DFT results

crystal	symmetry	functional	remark	mixing energy relative to Cs2PbBr3I and Cs2PbCl3I in the I4mm structure [meV/atom]
Cs2PbBr2ClI	I4mm	PBEsol	doubtful: the cell and its end members may not have kept one structure	11.99
Cs2PbBrCl2I	Imm2	HSE06	doubtful: it includes the strain energy of another functional's geometry	6.955